Calculated properties

According to r²SCAN ΔSCF on r²SCAN+rVV10 geometries, a surface Ta atom (bonded to 5 N, and to N of the adsorbate; 0.6 Å below the adsorbate-free surface's top heavy atom) beside intact adsorbed SiMe3(NMe2) on bare, distorted (100) surface of cubic TaN (at a coverage of 0.65/nm²) (remark: its lab check passed, but had no case like this; the thin slab distorts; the surface is metastable, as it has a lower form; the slab is probably too thin, so it may be 0.4 eV off; at best metastable, as a reacted form is lower) has a Ta 4f7/2 BE shift from the substrate signal of 0.01 eV, an initial-state component of the Ta 4f7/2 binding energy shift with respect to the substrate line of -0.03 eV and a Ta 4f7/2 core-level shift from the substrate line (final-state part only) of 0.04 eV.